Simulation summary

* reaction Ti(C6H6)2(g) + Si2H6(g) → TiSi2(s) + C6H6(g) + 3 C2H2(g) + 3 H2(g): r2SCAN+rVV10//rev-vdW-DF2 (remark: this method missed its lab check, putting depositions too far uphill) ZPE-uncorrected reaction energy (electronic energies only) 5.52 eV, Gibbs free energy change at 200 °C for gaseous reactants and products each at 1 bar 1.88 eV, Gibbs free energy change at 300 °C for gaseous reactants and products each at 1 bar 1.19 eV, Gibbs free energy change at 400 °C for gaseous reactants and products each at 1 bar 0.50 eV
* 4H-SiC (P63mc), Mg on Si's site next to interstitial O, in its lowest form at each charge: HSE06 hybrid DFT (remark: not checked against measurements) Fermi level above EV at which the stable charge state changes between 0 and -1, for a hydrostatic volume change of -1.5% 0.932 eV, Fermi level above EV at which the stable charge state changes between 0 and -1, for a hydrostatic volume change of +1.5% 0.897 eV, Fermi level above EV at which the stable charge state changes between 0 and -1, with -2% biaxial strain in the (001) plane 0.849 eV, Fermi level above EV at which the stable charge state changes between 0 and -1, with +2% biaxial strain in the (001) plane 0.789 eV, defect level E(0/-1) − Ev in the most stable orientation, uniaxially stressed along [100] to -1% strain 0.830 eV, defect level E(0/-1) − Ev in the most stable orientation, uniaxially stressed along [100] to +1% strain 0.864 eV
* adsorbate-free Ta(110) surface, ordered monolayer of the carboxylic acid C12H22O2 (R-COOH → RCOO* + ½ H2, R = undec-10-enyl), 5.21 molecules per nm², 2 per cell: r2SCAN+rVV10 on rev-vdW-DF2 geometries (remark: this kind of calculation missed its lab check; such changes were mostly too negative; a carboxylate has bent over, and binds through its carbon too) work function change upon coating -1.12 eV
* amorphous In-Ga-Zn oxide (In:Ga:Zn = 2:3:1), O atom (neighbours Ga at 1.92 Å (which has 4 O), Ga at 1.93 Å (4 O), Zn at 2.22 Å (4 O), Zn at 2.25 Å (4 O); 1.72 Å from the defect) at an O vacancy (charge +2; the missing O was bonded to 2 Ga and 1 Zn; nearest metals Ga at 2.0 Å, Zn at 2.1 Å, Zn at 2.7 Å, Ga at 3.2 Å and Ga at 3.2 Å), 1 eV broadening, energy scale calibrated to ZnO's measured peak: r2SCAN with a full core hole (remark: not checked against measurements; a learned potential made the glass; includes a lasting rearrangement of the glass) O K-edge XAS peak cross-section (1st of 2 peaks) 1.53 Mb, peak absorption cross section at the oxygen K edge (2nd peak out of 2) 0.99 Mb
* dissociation of NbCl5* into NbCl4* and Cl* on the Si-terminated NbSi2(10-12) surface precovered with 13.7 Si atoms/nm², 1.53 nm² cell: harmonic transition-state theory on rev-vdW-DF2 (remark: this method missed its lab check on clean surfaces' barriers; a ligand has nearly left the adsorbed molecule; the layer has a lower arrangement that the search missed; the surface itself rearranges; may be too fast, as any rise to the separated fragments isn't counted) log10(kf/s⁻¹) at 200 °C 11.3, log10(kf/s⁻¹) at 300 °C 11.5, log10(kf/s⁻¹) at 400 °C 11.7
* interstitial hydrogen close to the interface of o-HfO2(100) with amorphous SiO2, 1.9 Å into the amorphous SiO2 from interface 1, bonded to 1 O at charge +1, bonded to 1 Si at charge -1: HSE06 hybrid DFT (remark: one site in one model; its depth differs with its charge; this method missed its lab check; includes rebonding) mass-weighted distortion ΔQ (+1/-1) 9.4 amu^½ Å
* SiIN(C(CH3)(NCH3))(CH3) adsorbed on Ni/Si-terminated NiSi(010) (axes b < a < c): r2SCAN+rVV10//rev-vdW-DF2 (remark: the same calculation in rev-vdW-DF2 missed its lab check) ΔEf (references: CH4(g), NH3(g), SiH4(g), HI(g), H2(g)) 1.08 eV
* Si-doped monoclinic Hf0.5Zr0.5O2 (P21/c) with 6.25% of cation sites doped and uncompensated O vacancies on 1.56% of O sites, stress-free, one quasi-random Hf15Zr15Si2O63 cell: HSE06 on r2SCAN+rVV10 geometries (remark: not checked against measurements) calculated VBM–CBM gap (counting any defect levels) 3.7 eV
* C (Fd-3m), Al-vacancy pair (Al_C–V_C), charge 0, spin 1/2, about Cs symmetry, nucleus: C with 3 C at 1.51 to 1.53 Å and 1 Al at 1.98 Å, 4.04 Å from the atom with the most spin: r2SCAN on HSE06 geometries Voronoi spin population of the atom 0.163 electrons
* amorphous In-Ga-Zn oxide (In:Ga:Zn = 1:4:1), Zn atom (bonded to 5 O; to 4 O without the defect; 2.94 Å from the defect) at interstitial H (charge +1; as a hydroxyl; nearest metals Zn at 2.4 Å, In at 2.7 Å, In at 2.8 Å, Zn at 2.9 Å and Ga at 3.2 Å): LAK on r2SCAN geometries (remark: such values missed their lab check; a learned potential made the glass) C_Q (e²qQ/h) of ⁶⁷Zn 34.0 MHz
* ordered Mg0.125Zn0.875Se (F-43m), Pb dopant on a Mg site (Pb_Mg), an ordered alloy, with the pure elements as reservoirs: rev-vdW-DF2 with HSE06 band edges (remark: not checked against measurements) formation energy ΔEf with the Fermi level at the center of the bandgap 3.08 eV, thermodynamically stable charge state at EF = E_VBM + Eg/2 0.00 e
* monoclinic HfO2 (P21/c), Zr on Hf's site next to interstitial N, charge -1, on the O site with 3 Hf at 2.04 to 2.14 Å: r2SCAN meta-GGA O Bader charge (one atom, 1.5 Å from the defect center) -0.91 e, Bader charge of one O atom 2.1 Å from the defect center (lower value of the 2 types at that distance) -1.35 e, Bader charge on a single O atom at 2.1 Å from the defect centre, the higher of 2 distinct values there -1.29 e, O Bader charge (one atom, 2.2 Å from the defect center) -1.34 e, Hf Bader charge (one atom, 2.5 Å from the defect center) 2.60 e, Hf Bader charge (one atom, 2.6 Å from the defect center) 2.61 e